At the hybrid DFT (HSE06) level, titanium substituting for gallium together with added hydrogen near the amorphous Al$_2$O$_3$/amorphous InGa$_3$Zn$_2$O$_8$ interface (at a depth of 2.2 Å in amorphous InGa$_3$Zn$_2$O$_8$ from interface 1) (remark: one site in one model; not checked against measurements) shows a binding energy versus interstitial H 5.5 Å into amorphous InGa$_3$Zn$_2$O$_8$, positive if bound, p-type limit with E$_F$ at the a-InGa$_3$Zn$_2$O$_8$ VBM of -0.29 eV, a binding energy versus interstitial H 5.5 Å into amorphous InGa$_3$Zn$_2$O$_8$, positive if bound, E$_F$ at the center of the a-InGa$_3$Zn$_2$O$_8$ band gap of -0.29 eV and a H dissociation energy to interstitial H 5.5 Å into a-InGa$_3$Zn$_2$O$_8$, E$_F$ at the CBM of a-InGa$_3$Zn$_2$O$_8$ of -0.29 eV.